Simulation summary

r²SCAN+U gives CoBaKF6 (F-43m, no. 216) a bulk modulus of 47 GPa.
linear response in r²SCAN predicts that Nb4SiC2 (Cmcm, no. 63) has a λ_e-ph of 0.42.
r²SCAN+rVV10 gives AlZnSbTe (R3m, no. 160) a r2SCAN-BTE phonon thermal conductivity at room temperature, maximised over all directions of 16.90 W/mK and a gain in phonon thermal conductivity at room temperature on removing isotope scattering (r2SCAN with a dispersion correction) of 3.5 %.
DFT-r2SCAN predicts that Sc6CN2 (C2/m, no. 12) has a r2SCAN-calculated λ × mean-squared phonon energy of 372 meV² and an ω_ln of 33.3 meV.
r²SCAN+rVV10 gives the (110) face of AlLiTe2 (I-42d, no. 122) an ionization potential of 5.96 eV.
DFT-r2SCAN gives V4Sr4O11 (R-3m, no. 166) (remark: the magnetic order is undecided) a net magnetization of 0.00 μ_B/atom.
DFT-r2SCAN predicts that the (211) surface of Ta2CrB2 (P4/mbm) (no spin) has a specific surface energy of 3.75 J m⁻².
DFT-r2SCAN predicts that Zn2SiO5 (Imm2, no. 44) has a crystal density of 3.65 g/cm³, an energy above the convex hull of competing phases of 115 meV per atom and a cohesive energy of 4.60 eV atom⁻¹.
DFT-HSE06 predicts that NOCl (P21/c, no. 14) has a calculated smallest direct gap of 2.77 eV.
DFT-r2SCAN predicts that the (113) face of In11Se16 (P-4m2, no. 115) has a specific surface energy of 0.30 J m⁻².
DFT-r2SCAN gives SrCaO4 (C2/m, no. 12) a heat of formation of -2.08 eV atom⁻¹.
DFT-r2SCAN gives Pm2Se3 (Pnma, no. 62) (remark: 4f moments left out) a net magnetization of 0.00 μ_B/atom.
Boltzmann equation in r²SCAN+rVV10 gives Sn2Te5 (C2/m) an average phonon linewidth-to-frequency ratio at room temperature from the Boltzmann transport equation with r2SCAN of 3.98 %.
DFT-r2SCAN gives the (111) surface of HoB6 (Pm-3m) a specific surface energy of 1.40 J m⁻².
DFT-PBEsol gives Bi2La3Te (Immm, no. 71) an electrical resistivity of a square nanowire 8 nm wide at room temperature of 44.3 μΩ-cm.
DFT-HSE06 predicts that pyrochlore Y2Ge2O7 (Fd-3m) has a phonon thermal conductivity along a at room temperature from the BTE with HSE06 force constants of 6.33 W/mK, a phononic thermal conductivity κ_ph parallel to the crystallographic b axis at room temperature from the BTE at the HSE06 level of 6.33 W/mK, a κ_L,c (300 K, BTE, HSE06) of 6.33 W/mK, a mean free path above which phonons carry half of the heat at room temperature (Boltzmann transport, HSE06) of 41.0 nm, a mean phonon thermal conductivity κ_ph at room temperature for isotopically pure material (Boltzmann transport, HSE06) of 6.35 W/mK and a four-phonon scattering fraction for heat-carrying phonons at room temperature (BTE, HSE06) of 13.0 %.